Computed values

Ruddlesden-Popper Sr3Ti2O7, (001) film at +3% biaxial strain, space group Cmc21; r2SCAN+rVV10 (remark: not checked against measurements); effective coordination number (ECoN) of Ti 5.5; largest titanium shift from the ideal position 0.16 Å; largest oxygen shift from the ideal position 0.10 Å
perovskite SrTiO3 with 1 Nb for Ti and 1 N for O in 8 formula units, lowest arrangement found, stress-free, space group P1; r2SCAN+rVV10 (remark: not checked against measurements); effective coordination number (ECoN) of Ti 5.8; largest titanium shift from the ideal position 0.12 Å; average bond length d_av of Nb 1.978 Å; minimum Nb bond distance d_min 1.845 Å; effective coordination number (ECoN) of Nb 5.6; largest niobium shift from the ideal position 0.16 Å
anatase TiO2 with 2 Al for Ti and 2 Cl for O in 8 formula units, lowest arrangement found, stress-free, space group P-1; r2SCAN+rVV10 (remark: not checked against measurements); effective coordination number (ECoN) of Ti 5.2; largest titanium shift from the ideal position 0.84 Å; largest oxygen shift from the ideal position 0.77 Å; largest chlorine shift from the ideal position 0.59 Å
Ti-doped monoclinic ZrO₂ (P21/c) with 12.5% of cation sites substituted, lattice-matched to the polar phase's (001) plane under 0% biaxial strain, own minimum-energy orientation, cation disorder from a single Zr₂₈Ti₄O₆₄ SQS; r2SCAN+rVV10; Ti effective coordination number 6.0; average first-shell bond length of Ti 2.019 Å; Zr effective coordination number 6.7; average first-shell bond length of Zr 2.138 Å; O effective coordination number 3.4; average first-shell bond length of O 2.122 Å